Compound; Space group; Case; Method; Remark; Result
bare Cu(111) versus amorphous SiO2 with 4.1 Si-CH3 per nm²; -; initial uptake of methoxo(methyl)bis(methylcyclopentadienyl)hafnium with no inhibitor, precursor at 10 Pa; transition-state theory on rev-vdW-DF2//r2SCAN+rVV10 (no better than guessing on published processes); "this method missed its lab check on sticking probabilities; first steps on ideal surfaces, not a film's selectivity; one patch of a glass that a learned potential made; the limits are for a further step that takes 1 s or no time; the slab may have a lower form; this approach missed its lab check on selectivity; uptake on Cu(111) may be too high; uptake on methylated SiO2 may be too low"; "lower limit of log10 of the uptake rate on Cu(111) over that on methylated SiO2 (150 °C) 14.2; lower limit of log10 of the uptake rate on Cu(111) over that on methylated SiO2 (250 °C) 11.6; lower limit of log10 of the uptake rate on Cu(111) over that on methylated SiO2 (350 °C) 9.8; upper limit of log10 of the uptake rate on Cu(111) over that on methylated SiO2 (150 °C) 22.5; upper limit of log10 of the uptake rate on Cu(111) over that on methylated SiO2 (250 °C) 18.3; upper limit of log10 of the uptake rate on Cu(111) over that on methylated SiO2 (350 °C) 15.5"
(111) surface of iridium with 25% of its fcc hollows occupied by oxygen in a 2×2 superstructure; -; "C atom (bonded to H and 2 C, and to Ir of the surface; C-C 1.42 to 1.51 Å, C-surface Ir 2.17 Å; one of 3 alike) of intact adsorbed benzene, coverage = 0.98/nm2"; RPBE ΔSCF on r2SCAN+rVV10 geometries; "not checked against measurements; a bond of the surface opens"; core-level C 1s binding-energy shift (relative to C bonded to H and 2 C in gaseous C6H6, after adding the adsorbate-free surface's work function) -0.85 eV
isolated neutral B–Rh atom pair; -; lowest potential curve found, separated-atom asymptote set to zero; scalar-relativistic r2SCAN; not checked against measurements; "interatomic potential at 0.125 Å 10303.9 eV; interatomic potential at 0.15 Å 7461.0 eV; interatomic potential at 0.2 Å 4399.7 eV; interatomic potential at 0.25 Å 2820.4 eV; interatomic potential at 0.3 Å 1860.8 eV; interatomic potential at 0.35 Å 1263.6 eV"
molecular H2 interstitial defect in a-InGaZnO4 cooled at a rate of 270 K ps⁻¹; -; electron chemical potential at the CBM, H2 gas reservoir; HSE06 (relaxed in HSE06); "a learned potential made the glass; not checked against measurements"; standard deviation σ of the defect formation energy over sites neighbouring voids for intact H2 in the 0 charge state 0.12 eV
a-Al2O3 (7.2 OH/nm²); -; reaction GeH4 → GeH3* + H*, A = 1.11 nm² per cell; optB88-vdW//r2SCAN+rVV10; "not checked against measurements; one patch of a glass that a learned potential made; the slab has a lower form"; reaction energy to the adsorbed products, relative to the separated reactants 0.64 eV
Ti in place of one Si atom 3.1 Å below the Si-terminated C54-TiSi2(111) surface; -; axes a < b < c; rev-vdW-DF2; the clean surface is partly reconstructed; "h_Ti above the clean-surface top atomic plane -3.05 Å; off-centre displacement of the titanium atom 0.14 Å; closest titanium–silicon contact distance 2.62 Å; distance from the Ti atom to its nearest Ti neighbor 2.68 Å; QTAIM charge of Ti 0.92 e; largest shift in a host atom's position 0.22 Å"
individual Sn atom on a free-standing 1H-TaS2 membrane with a single-atom Ta vacancy; -; -; r2SCAN+rVV10 on rev-vdW-DF2 geometries; "this method missed its lab check; noisy, as this method makes the sheet falsely magnetic"; "maximum binding energy over all sites, relative to the free atom (positive = bound) 5.75 eV; transition-state energy relative to the isolated atom, for passage through the sheet -4.52 eV; ΔE_min (ref. adatom on pristine sheet) -2.21 eV; energy change from an adatom on the pristine sheet to the transition state for crossing the sheet -0.99 eV"
Zr4Al3; P6/mmm, no. 191; Al_{Zr} center, site with 2 equivalent positions in the cell and -6m2 symmetry; r2SCAN meta-GGA; -; "relaxation volume V_rel calculated with a supercell of 112 lattice sites -6.2 Å^3; Bader charge of the Al antisite atom -0.37 e"
gas-phase reaction AlH2Cl → AlH + HCl; -; -; CCSD(T)//PBE0-D3(BJ); not checked against measurements; one-step enthalpic barrier at 298 K 301.3 kJ mol⁻¹
NbC; Fm-3m, no. 225; Al_{C} center; PBEsol on r2SCAN geometries; "not checked against measurements; the ideal crystal is unstable in this method"; heat of solution of aluminum (references: bulk Al, diamond-phase carbon) 4.50 eV
w-InN; -; Ga_{In} center, defect charge q = 0, orientation-averaged; r2SCAN + T-matrix and Boltzmann transport; this method missed its lab check; "lattice thermal conductivity κL (300 K, 1e17 defects/cm³) 118 W m-1 K-1; lattice thermal conductivity at 300 K for a defect concentration of 1 × 10¹⁸ cm⁻³ 116 W m-1 K-1; lattice thermal conductivity at 300 K for a defect concentration of 1 × 10¹⁹ cm⁻³ 107 W m-1 K-1; κ_latt(300 K) at a defect concentration of 1×10²⁰ cm⁻³ 75.5 W m-1 K-1; phonon thermal conductivity at 300 K and a defect density of 1 × 10²¹ cm⁻³ 35.6 W m-1 K-1"
Σ9 (111)/(-1-15)[1-10] asymmetric tilt grain boundary in rock-salt ZrN; -; -; r2SCAN meta-GGA; -; radius of the largest interstitial hole, to the nearest nucleus 2.24 Å
a single Mo adatom on Cu(111) with Sb in a quarter of its top layer; -; -; transition-state theory on PBEsol with r2SCAN+rVV10's prefactor; "not checked against measurements; functionals disagree on its spin; the added element's arrangement is assumed"; "hop frequency per pathway in the easiest direction at 25 °C 810000 s⁻¹; hop frequency per pathway in the easiest direction at 100 °C 1.5e+07 s⁻¹; hop frequency per pathway in the easiest direction at 250 °C 4.1e+08 s⁻¹; hop frequency per pathway in the easiest direction at 400 °C 2.6e+09 s⁻¹"
adsorbed COOH on Sc–Si-terminated ScSi(010) (lattice constants ordered c < a < b); -; -; optB88-vdW//rev-vdW-DF2; "the same calculation in rev-vdW-DF2 missed its lab check; the program warned about an electronic state"; formation energy w.r.t. H2O(g) + CH4(g) + H2(g) 0.44 eV
Si-I; -; (C_{Si}–V_{Si}) defect complex, overall spin moment 0 μB when the defect charge is 0, 1 μB when it is -1; HISS + one-dimensional multiphonon theory with HSE06 coupling; "the spin is unsure; may be a broken-symmetry spin state; from an extrapolated curve; other routes probably dominate; such values missed their lab check badly, and real capture can be far faster"; σp(T = 300 K) for direct multiphonon capture of a hole at a defect of charge -1 1e-20 cm²
reactant complex of the gas-phase ligand exchange SiH3N(CH3)2 + Al(C2H5)3 → SiH2(CH2CH3)(N(CH3)2) + AlH(C2H5)2; -; multiplicity: singlet; PW6B95-D3(BJ)//ωB97X-D3(BJ); not checked against measurements; ΔH(298 K) relative to separated reactants -90.9 kJ mol⁻¹
Ru; P63/mmc, no. 194; substrate-free layer, 0.23 nm thick, parallel to the (10-10) plane, 2 atomic planes, both surfaces ending in Ru 0.78 Å above the adjacent plane as cut; RPBE on rescaled r2SCAN geometries; the relaxation wasn't fully converged; "max. site magnetic moment 0.95 μ_B; net total of the atom-resolved magnetic moments (2-atom cell) 1.90 μ_B"
amorphous In2O3; -; "In atom (bonded to 5 O; 3.06 Å from the defect) at interstitial H (charge +1; as a hydroxyl; nearest metals In at 2.9 Å, In at 2.9 Å, In at 2.9 Å, In at 3.1 Å and In at 3.1 Å)"; LAK on r2SCAN geometries; "such values missed their lab check, which had only other elements; a learned potential made the glass"; quadrupole coupling constant C_Q of ¹¹⁵In -169 MHz
acid hydrolysis of the Ge–F bond in [GeF4–F]⁻ by H3O⁺ in aqueous solution; -; 3 additional explicit H₂O, etchant at 1 mol L⁻¹, associative reaction path; ωB97M-V/SMD//B3LYP-D4; "this method missed its lab check; a structure keeps a stray imaginary mode"; free energy of the Ge–O bond-forming transition state TS1 relative to the isolated reactants at 25 °C 33.3 kJ mol⁻¹
Br2/m-HfO2(-111) adsorption system, fluorinated surface with 18.3 fluorine atoms/nm²; -; molecularly adsorbed at 0.76 per nm²; r2SCAN+rVV10; the surface is metastable, as it has a lower form; "shortest adsorbate–surface Br–Hf distance 3.42 Å; largest change in bromine-bromine bond length on adsorption 0.004 Å"
asymmetric 26.5° grain boundary (7 -12 4)/(-13 -6 2) (Σ19) in CsCl-type RuAl; -; -; r2SCAN meta-GGA; not checked against measurements; GB energy 1.31 J/m2
2H-AlN; -; Sb_{N} center, most stable geometry for each charge state; r2SCAN meta-GGA; not checked against measurements; "defect relaxation volume for q = 0 24.4 Å^3; slope of the defect formation energy versus biaxial strain in the (001) plane (tensile positive) for charge state 0 -501 meV/%; slope of defect formation energy vs. axial tensile strain, uniaxial stress in the [100] direction, q = 0 -179 meV/%"
gaseous N,N'-dimethylacetamidine (HMe-amd); -; "C atom (bonded to 3 H and N; the lower in binding energy of 2 such), isolated molecule"; RPBE ΔSCF on r2SCAN+rVV10 geometries; -; "C 1s core ionization energy (vacuum-level reference, calibrated using one measured peak) 290.78 eV; EB(C 1s) − EB(C 1s of C bonded to 4 H in gas-phase CH4) -0.06 eV"
(La, Gd)-codoped HfO2 in the antipolar Pbca structure (3.12% and 3.12% cation substitution, respectively, with compensating vacancies at 1.56% of O sites); -; zero pressure, one Hf30LaGdO63 SQS; r2SCAN meta-GGA; not checked against measurements; "shortest pseudocubic lattice parameter 5.027 Å; middle pseudocubic lattice parameter 5.100 Å; long-axis lattice parameter of the pseudocubic cell 5.255 Å"